VSe2, sheet by GGA-PBEsol => D(E) averaged from about 0.2 eV below to about 0.2 eV above E_F 0.574 states/eV per atom, spin polarization around the Fermi energy -12.41 %, largest local magnetic moment (spin contribution) 0.506 μ_B
K2WF4Cl2 (P4/mmm) by GGA-PBEsol => D(E) averaged from about 0.2 eV below to about 0.2 eV above E_F 0.893 states/eV per atom
Ti2TaNbRu4 (P4/mmm) by r2SCAN+rVV10 (remark: doubtful) => D(E) averaged from about 0.2 eV below to about 0.2 eV above E_F 0.763 states/eV per atom
4H-copper by GGA-PBE => D(E) averaged from about 0.2 eV below to about 0.2 eV above E_F 0.312 states/eV per atom, average v_F 9.812 10⁵ m/s
A15 Zr3Au (Pm-3n), (110)-plane biaxial strain: +1% by r²SCAN => D(E) averaged from about 0.2 eV below to about 0.2 eV above E_F 0.957 states/eV per atom
cubic W3Re (Pm-3n), (001)-plane biaxial strain: -3% by GGA-PBEsol => D(E) averaged from about 0.2 eV below to about 0.2 eV above E_F 0.760 states/eV per atom, energy difference ΔE with respect to the unstrained lattice 66.74 meV/atom, average in-plane stress (tensile positive) -24.29 GPa
orthorhombic NbOTe (Cmmm) by r²SCAN => D(E) averaged from about 0.2 eV below to about 0.2 eV above E_F 0.644 states/eV per atom
tetragonal TiNbO4 (I-4m2) by vdW-DF => D(E) averaged from about 0.2 eV below to about 0.2 eV above E_F 0.591 states/eV per atom, spin polarization around the Fermi energy 74.20 %, largest local magnetic moment (spin contribution) 0.465 μ_B
NbO2, sheet by GGA-PBEsol => D(E) averaged from about 0.2 eV below to about 0.2 eV above E_F 0.772 states/eV per atom
MnMoGe2 (P21), +1% biaxial strain in the (001) plane by GGA-PBE => D(E) averaged from about 0.2 eV below to about 0.2 eV above E_F 0.575 states/eV per atom, spin polarization around the Fermi energy 1.38 %, largest local magnetic moment (spin contribution) 2.692 μ_B, energy difference ΔE with respect to the unstrained lattice 2.431 meV/atom, average in-plane stress (tensile positive) 2.740 GPa
orthorhombic Hf2TiNbN4 (Pmmm), (100)-plane biaxial strain: -1% by RPBE => D(E) averaged from about 0.2 eV below to about 0.2 eV above E_F 0.376 states/eV per atom
orthorhombic Sc2Ta2GaAs (F222), (010)-plane biaxial strain: +1.6% by GGA-PBE (remark: doubtful) => D(E) averaged from about 0.2 eV below to about 0.2 eV above E_F 0.384 states/eV per atom
orthorhombic NbMoN2 (Pmm2) by DFT-LDA => D(E) averaged from about 0.2 eV below to about 0.2 eV above E_F 0.391 states/eV per atom
PbSiGe2 (P3m1) by WC => D(E) averaged from about 0.2 eV below to about 0.2 eV above E_F 0.143 states/eV per atom
trigonal Au3Bi3In2Sn (P3m1) by vdW-DF-cx => D(E) averaged from about 0.2 eV below to about 0.2 eV above E_F 0.414 states/eV per atom
orthorhombic FePtPdNi (Pmmm), (100)-plane biaxial strain: -1.2% by GGA-PBEsol => D(E) averaged from about 0.2 eV below to about 0.2 eV above E_F 0.893 states/eV per atom, spin polarization around the Fermi energy -54.62 %, largest local magnetic moment (spin contribution) 3.106 μ_B, energy difference ΔE with respect to the unstrained lattice 3.256 meV/atom, average in-plane stress (tensile positive) -3.271 GPa
tetragonal ZrNbN2 (P4/mmm) by r²SCAN => D(E) averaged from about 0.2 eV below to about 0.2 eV above E_F 0.437 states/eV per atom
HfZrTiN3 (Imm2), +1.5% biaxial strain in the (001) plane by GGA-PBEsol => D(E) averaged from about 0.2 eV below to about 0.2 eV above E_F 0.386 states/eV per atom, energy difference ΔE with respect to the unstrained lattice 7.926 meV/atom, average in-plane stress (tensile positive) 7.832 GPa
cubic TaNiSi (F-43m), lattice parameters set to VNiSi values by revPBE => D(E) averaged from about 0.2 eV below to about 0.2 eV above E_F 0.644 states/eV per atom, average v_F 4.239 10⁵ m/s, largest local magnetic moment (spin contribution) 0.000 μ_B
Ti7Nb2 (P-6m2) by optB86b-vdW => D(E) averaged from about 0.2 eV below to about 0.2 eV above E_F 1.316 states/eV per atom
fluorite-type nickel disilicide by r²SCAN => D(E) averaged from about 0.2 eV below to about 0.2 eV above E_F 0.272 states/eV per atom, average v_F 6.752 10⁵ m/s
monoclinic Pd2RuPtGe4 (Pm) by optB88-vdW => D(E) averaged from about 0.2 eV below to about 0.2 eV above E_F 0.329 states/eV per atom
trigonal WVSSe3 (P3m1), lattice parameters set to WMoSSe3 values by LDA (VWN) => D(E) averaged from about 0.2 eV below to about 0.2 eV above E_F 0.396 states/eV per atom, spin polarization around the Fermi energy -8.29 %, largest local magnetic moment (spin contribution) 0.562 μ_B
monoclinic AuNi3Sn4 (P2/m) by GGA-PBEsol => D(E) averaged from about 0.2 eV below to about 0.2 eV above E_F 0.501 states/eV per atom
NaCl-type hafnium monocarbide, +1% axial strain in the [001] direction by WC => D(E) averaged from about 0.2 eV below to about 0.2 eV above E_F 0.145 states/eV per atom
trigonal Cu2AuCl3 (P-3m1) by GGA-PBEsol (remark: doubtful) => D(E) averaged from about 0.2 eV below to about 0.2 eV above E_F 0.203 states/eV per atom
hexagonal TiC (titanium monocarbide) (P6_3/mmc) by r²SCAN => D(E) averaged from about 0.2 eV below to about 0.2 eV above E_F 0.105 states/eV per atom
B2 AuZn (Pm-3m) by AM05 => D(E) averaged from about 0.2 eV below to about 0.2 eV above E_F 0.237 states/eV per atom, average v_F 14.56 10⁵ m/s, relative energy vs. the P63/mmc polymorph -123.5 meV/atom
cubic trivanadium silicide by LDA (VWN) => D(E) averaged from about 0.2 eV below to about 0.2 eV above E_F 1.536 states/eV per atom
IrCuAl2 (P4/mmm) by RPBE => D(E) averaged from about 0.2 eV below to about 0.2 eV above E_F 0.282 states/eV per atom, average v_F 6.607 10⁵ m/s
orthorhombic Pt3Pd5 (Cmm2), (001)-plane biaxial strain: +2%, cell clamped out of plane by GGA-PBEsol => D(E) averaged from about 0.2 eV below to about 0.2 eV above E_F 2.058 states/eV per atom, average in-plane stress (tensile positive) 9.238 GPa
orthorhombic MnFe2Pt (Pmm2), +3% axial strain in the [010] direction by revTPSS => D(E) averaged from about 0.2 eV below to about 0.2 eV above E_F 0.651 states/eV per atom, spin polarization around the Fermi energy -38.00 %, largest local magnetic moment (spin contribution) 3.458 μ_B